According to r²SCAN, MgLaAuGe2 [I-4m2, no. 119] has a volume of 21.2 Å³ per atom.
According to SG4, BaPbSe2 [P63/mmc, no. 194] has a volume of 31.4 Å³ per atom.